DFT results

Crystal & Symmetry & Method & Result \\
\hline
PtSiSn & #166 & r2SCAN & Drude plasma energy ħΩ_p 7.04 eV; root-mean-square Fermi velocity 10.3 ×10⁵ m/s; interconnect figure of merit ρλ 10.6 ×10⁻¹⁶ Ω m²; smallest intraband plasma frequency 5.33 eV; ħω_p (max) 7.75 eV; electrical resistivity times electron mean free path (ρ·λ) for transport along the best axis 8.80 ×10⁻¹⁶ Ω m² \\
Al$_3$InSc$_4$ & #51 & r2SCAN & Drude plasma energy ħΩ_p 2.62 eV; root-mean-square Fermi velocity 3.48 ×10⁵ m/s; interconnect figure of merit ρλ 26.9 ×10⁻¹⁶ Ω m²; smallest intraband plasma frequency 2.39 eV; ħω_p (max) 2.87 eV; electrical resistivity times electron mean free path (ρ·λ) for transport along the best axis 25.0 ×10⁻¹⁶ Ω m² \\
B$_2$Fe$_5$GaTa$_2$ & #127 & r2SCAN & Drude plasma energy ħΩ_p 1.80 eV; root-mean-square Fermi velocity 1.78 ×10⁵ m/s; interconnect figure of merit ρλ 30.4 ×10⁻¹⁶ Ω m²; smallest intraband plasma frequency 1.43 eV; ħω_p (max) 2.38 eV; electrical resistivity times electron mean free path (ρ·λ) for transport along the best axis 18.7 ×10⁻¹⁶ Ω m² \\
Ba2CaTe2 & P4/mbm & r2SCAN+rVV10 & Drude plasma energy ħΩ_p 0.63 eV; root-mean-square Fermi velocity 2.19 ×10⁵ m/s; interconnect figure of merit ρλ 291 ×10⁻¹⁶ Ω m²; smallest intraband plasma frequency 0.54 eV; ħω_p (max) 0.67 eV; electrical resistivity times electron mean free path (ρ·λ) for transport along the best axis 254 ×10⁻¹⁶ Ω m² \\
HfTe$_2$ & #166 & r2SCAN+rVV10 & Drude plasma energy ħΩ_p 1.41 eV; root-mean-square Fermi velocity 3.97 ×10⁵ m/s; interconnect figure of merit ρλ 106 ×10⁻¹⁶ Ω m²; smallest intraband plasma frequency 0.59 eV; ħω_p (max) 1.68 eV; electrical resistivity times electron mean free path (ρ·λ) for transport along the best axis 78.0 ×10⁻¹⁶ Ω m² \\
Au$_4$Ga$_3$SiSr$_2$ & #115 & r2SCAN & Drude plasma energy ħΩ_p 4.83 eV; root-mean-square Fermi velocity 7.07 ×10⁵ m/s; interconnect figure of merit ρλ 15.4 ×10⁻¹⁶ Ω m²; smallest intraband plasma frequency 2.33 eV; ħω_p (max) 5.68 eV; electrical resistivity times electron mean free path (ρ·λ) for transport along the best axis 11.1 ×10⁻¹⁶ Ω m² \\
In$_4$RhY$_5$ & #123 & r2SCAN & Drude plasma energy ħΩ_p 3.44 eV; root-mean-square Fermi velocity 4.87 ×10⁵ m/s; interconnect figure of merit ρλ 22.4 ×10⁻¹⁶ Ω m²; smallest intraband plasma frequency 2.00 eV; ħω_p (max) 3.97 eV; electrical resistivity times electron mean free path (ρ·λ) for transport along the best axis 17.3 ×10⁻¹⁶ Ω m² \\
PtSrZn & #62 & r2SCAN & Drude plasma energy ħΩ_p 4.13 eV; root-mean-square Fermi velocity 6.86 ×10⁵ m/s; interconnect figure of merit ρλ 20.6 ×10⁻¹⁶ Ω m²; smallest intraband plasma frequency 3.77 eV; ħω_p (max) 4.58 eV; electrical resistivity times electron mean free path (ρ·λ) for transport along the best axis 16.9 ×10⁻¹⁶ Ω m² \\
AuPtZn$_2$ & #123 & r2SCAN & Drude plasma energy ħΩ_p 7.64 eV; root-mean-square Fermi velocity 10.5 ×10⁵ m/s; interconnect figure of merit ρλ 10.2 ×10⁻¹⁶ Ω m²; smallest intraband plasma frequency 6.76 eV; ħω_p (max) 9.14 eV; electrical resistivity times electron mean free path (ρ·λ) for transport along the best axis 8.16 ×10⁻¹⁶ Ω m² \\
CoTe & #194 & r2SCAN & Drude plasma energy ħΩ_p 2.06 eV; root-mean-square Fermi velocity 3.20 ×10⁵ m/s; interconnect figure of merit ρλ 39.6 ×10⁻¹⁶ Ω m²; smallest intraband plasma frequency 1.97 eV; ħω_p (max) 2.24 eV; electrical resistivity times electron mean free path (ρ·λ) for transport along the best axis 32.3 ×10⁻¹⁶ Ω m² \\
Br$_6$KMo & #15 & r2SCAN+U+rVV10 & Drude plasma energy ħΩ_p 0.48 eV; root-mean-square Fermi velocity 2.11 ×10⁵ m/s; interconnect figure of merit ρλ 493 ×10⁻¹⁶ Ω m²; smallest intraband plasma frequency 0.06 eV; ħω_p (max) 0.70 eV; electrical resistivity times electron mean free path (ρ·λ) for transport along the best axis 243 ×10⁻¹⁶ Ω m² \\
Sr2Pd3Ga9 & C2/c & r2SCAN & Drude plasma energy ħΩ_p 3.31 eV; root-mean-square Fermi velocity 6.41 ×10⁵ m/s; interconnect figure of merit ρλ 30.4 ×10⁻¹⁶ Ω m²; smallest intraband plasma frequency 2.72 eV; ħω_p (max) 3.59 eV; electrical resistivity times electron mean free path (ρ·λ) for transport along the best axis 26.0 ×10⁻¹⁶ Ω m² \\
CaIn$_2$Rh & #63 & r2SCAN & Drude plasma energy ħΩ_p 4.65 eV; root-mean-square Fermi velocity 6.38 ×10⁵ m/s; interconnect figure of merit ρλ 15.3 ×10⁻¹⁶ Ω m²; smallest intraband plasma frequency 3.36 eV; ħω_p (max) 5.22 eV; electrical resistivity times electron mean free path (ρ·λ) for transport along the best axis 11.7 ×10⁻¹⁶ Ω m² \\
AgAsPd$_2$ & #63 & r2SCAN & Drude plasma energy ħΩ_p 4.23 eV; root-mean-square Fermi velocity 5.68 ×10⁵ m/s; interconnect figure of merit ρλ 17.2 ×10⁻¹⁶ Ω m²; smallest intraband plasma frequency 3.78 eV; ħω_p (max) 4.64 eV; electrical resistivity times electron mean free path (ρ·λ) for transport along the best axis 15.9 ×10⁻¹⁶ Ω m² \\
ScPdCuGa & F-43m & r2SCAN & Drude plasma energy ħΩ_p 5.13 eV; root-mean-square Fermi velocity 5.63 ×10⁵ m/s; interconnect figure of merit ρλ 11.0 ×10⁻¹⁶ Ω m² \\
Ni$_4$Pt$_3$W & #12 & r2SCAN & Drude plasma energy ħΩ_p 2.83 eV; root-mean-square Fermi velocity 2.31 ×10⁵ m/s; interconnect figure of merit ρλ 16.0 ×10⁻¹⁶ Ω m²; smallest intraband plasma frequency 2.69 eV; ħω_p (max) 2.94 eV; electrical resistivity times electron mean free path (ρ·λ) for transport along the best axis 14.5 ×10⁻¹⁶ Ω m² \\
TaW5 & Cmmm & r2SCAN & Drude plasma energy ħΩ_p 6.23 eV; root-mean-square Fermi velocity 8.29 ×10⁵ m/s; interconnect figure of merit ρλ 11.7 ×10⁻¹⁶ Ω m²; smallest intraband plasma frequency 6.11 eV; ħω_p (max) 6.31 eV; electrical resistivity times electron mean free path (ρ·λ) for transport along the best axis 11.3 ×10⁻¹⁶ Ω m² \\
Ga$_6$MgZn$_2$ & #15 & r2SCAN & Drude plasma energy ħΩ_p 5.39 eV; root-mean-square Fermi velocity 8.59 ×10⁵ m/s; interconnect figure of merit ρλ 15.7 ×10⁻¹⁶ Ω m²; smallest intraband plasma frequency 4.05 eV; ħω_p (max) 6.92 eV; electrical resistivity times electron mean free path (ρ·λ) for transport along the best axis 10.5 ×10⁻¹⁶ Ω m² \\
FeSc$_8$Sn$_2$ & #71 & r2SCAN & Drude plasma energy ħΩ_p 2.22 eV; root-mean-square Fermi velocity 2.34 ×10⁵ m/s; interconnect figure of merit ρλ 26.0 ×10⁻¹⁶ Ω m²; smallest intraband plasma frequency 1.86 eV; ħω_p (max) 2.78 eV; electrical resistivity times electron mean free path (ρ·λ) for transport along the best axis 17.9 ×10⁻¹⁶ Ω m² \\
Ca3Ni2In2 & Pbcm & r2SCAN & Drude plasma energy ħΩ_p 1.93 eV; root-mean-square Fermi velocity 2.36 ×10⁵ m/s; interconnect figure of merit ρλ 34.7 ×10⁻¹⁶ Ω m²; smallest intraband plasma frequency 1.38 eV; ħω_p (max) 2.36 eV; electrical resistivity times electron mean free path (ρ·λ) for transport along the best axis 25.3 ×10⁻¹⁶ Ω m² \\
Au$_4$Ba$_2$Sr$_3$ & #14 & r2SCAN & Drude plasma energy ħΩ_p 2.04 eV; root-mean-square Fermi velocity 2.97 ×10⁵ m/s; interconnect figure of merit ρλ 37.4 ×10⁻¹⁶ Ω m²; smallest intraband plasma frequency 1.87 eV; ħω_p (max) 2.16 eV; electrical resistivity times electron mean free path (ρ·λ) for transport along the best axis 34.0 ×10⁻¹⁶ Ω m² \\
Ca$_2$CrGe$_3$Pt$_4$ & #115 & r2SCAN & Drude plasma energy ħΩ_p 2.58 eV; root-mean-square Fermi velocity 3.09 ×10⁵ m/s; interconnect figure of merit ρλ 25.4 ×10⁻¹⁶ Ω m²; smallest intraband plasma frequency 1.03 eV; ħω_p (max) 3.08 eV; electrical resistivity times electron mean free path (ρ·λ) for transport along the best axis 18.1 ×10⁻¹⁶ Ω m² \\
Co$_4$Ge$_4$ScSn$_2$ & #121 & r2SCAN & Drude plasma energy ħΩ_p 2.58 eV; root-mean-square Fermi velocity 3.06 ×10⁵ m/s; interconnect figure of merit ρλ 24.4 ×10⁻¹⁶ Ω m²; smallest intraband plasma frequency 2.12 eV; ħω_p (max) 2.77 eV; electrical resistivity times electron mean free path (ρ·λ) for transport along the best axis 21.4 ×10⁻¹⁶ Ω m² \\
AuCo$_4$Nb & #216 & r2SCAN & Drude plasma energy ħΩ_p 3.04 eV; root-mean-square Fermi velocity 2.19 ×10⁵ m/s; interconnect figure of merit ρλ 12.9 ×10⁻¹⁶ Ω m²; transport spin polarization -14 % \\
Ca$_6$Pd$_5$Zn & #71 & r2SCAN & Drude plasma energy ħΩ_p 4.75 eV; root-mean-square Fermi velocity 8.21 ×10⁵ m/s; interconnect figure of merit ρλ 19.0 ×10⁻¹⁶ Ω m²; smallest intraband plasma frequency 4.61 eV; ħω_p (max) 4.89 eV; electrical resistivity times electron mean free path (ρ·λ) for transport along the best axis 16.9 ×10⁻¹⁶ Ω m² \\
Ca$_2$IrPd$_3$Sb$_4$ & #115 & r2SCAN & Drude plasma energy ħΩ_p 3.87 eV; root-mean-square Fermi velocity 4.58 ×10⁵ m/s; interconnect figure of merit ρλ 17.5 ×10⁻¹⁶ Ω m²; smallest intraband plasma frequency 2.99 eV; ħω_p (max) 4.23 eV; electrical resistivity times electron mean free path (ρ·λ) for transport along the best axis 14.6 ×10⁻¹⁶ Ω m² \\
Ag$_2$Ga$_2$Y$_5$ & #64 & r2SCAN & Drude plasma energy ħΩ_p 2.11 eV; root-mean-square Fermi velocity 2.44 ×10⁵ m/s; interconnect figure of merit ρλ 30.6 ×10⁻¹⁶ Ω m²; smallest intraband plasma frequency 1.63 eV; ħω_p (max) 2.40 eV; electrical resistivity times electron mean free path (ρ·λ) for transport along the best axis 24.2 ×10⁻¹⁶ Ω m² \\
CaMgY & #129 & r2SCAN & Drude plasma energy ħΩ_p 2.26 eV; root-mean-square Fermi velocity 2.80 ×10⁵ m/s; interconnect figure of merit ρλ 31.2 ×10⁻¹⁶ Ω m²; smallest intraband plasma frequency 0.80 eV; ħω_p (max) 2.71 eV; electrical resistivity times electron mean free path (ρ·λ) for transport along the best axis 21.9 ×10⁻¹⁶ Ω m² \\
Ga$_2$Ir$_2$Li$_2$TiZn & #115 & r2SCAN & Drude plasma energy ħΩ_p 4.18 eV; root-mean-square Fermi velocity 4.24 ×10⁵ m/s; interconnect figure of merit ρλ 12.7 ×10⁻¹⁶ Ω m²; smallest intraband plasma frequency 3.39 eV; ħω_p (max) 4.52 eV; electrical resistivity times electron mean free path (ρ·λ) for transport along the best axis 10.7 ×10⁻¹⁶ Ω m² \\
Hf3V4P4 & Immm & r2SCAN & Drude plasma energy ħΩ_p 2.44 eV; root-mean-square Fermi velocity 2.37 ×10⁵ m/s; interconnect figure of merit ρλ 21.4 ×10⁻¹⁶ Ω m²; smallest intraband plasma frequency 2.22 eV; ħω_p (max) 2.82 eV; electrical resistivity times electron mean free path (ρ·λ) for transport along the best axis 15.8 ×10⁻¹⁶ Ω m² \\
CuLa$_2$Pd & #38 & r2SCAN & Drude plasma energy ħΩ_p 3.93 eV; root-mean-square Fermi velocity 3.94 ×10⁵ m/s; interconnect figure of merit ρλ 13.4 ×10⁻¹⁶ Ω m²; smallest intraband plasma frequency 3.48 eV; ħω_p (max) 4.35 eV; electrical resistivity times electron mean free path (ρ·λ) for transport along the best axis 10.7 ×10⁻¹⁶ Ω m² \\
Au$_2$Ca$_8$Ir & #8 & r2SCAN & Drude plasma energy ħΩ_p 2.38 eV; root-mean-square Fermi velocity 3.80 ×10⁵ m/s; interconnect figure of merit ρλ 35.5 ×10⁻¹⁶ Ω m²; smallest intraband plasma frequency 1.84 eV; ħω_p (max) 2.63 eV; electrical resistivity times electron mean free path (ρ·λ) for transport along the best axis 29.9 ×10⁻¹⁶ Ω m² \\